First-principles data

Task: estimate the DFT (r2SCAN) result for Mg4CdIn in P4/mmm.
Answer: formation energy -0.1 eV/atom

Q: What does DFT (r2SCAN) give for Ni₂BeSi₂ in P3m1?
A: The formation energy is -0.4 eV/atom.

Q: What does r²SCAN+rVV10 give for TiV₄B₄P₃ in Amm2?
A: The formation energy is -0.8 eV/atom.

Q: What does DFT (r2SCAN) give for bismuth metasilicate in Aem2?
A: The formation energy is -2.0 eV/atom.

Q: What does r²SCAN+rVV10 give for Po(SeO₃)₂ in P3̄?
A: The formation energy is -0.9 eV/atom.

Task: estimate the DFT (r2SCAN) result for Be₂BC in P3̄m1.
Answer: formation energy 0.1 eV/atom

Q: What does DFT (PBE) give for CsMo₃S₃ in P6₃/m?
A: The formation energy is -0.9 eV/atom.

Task: estimate the DFT (r2SCAN) result for KSbCl2F2 in P21/m.
Answer: formation energy -2.1 eV/atom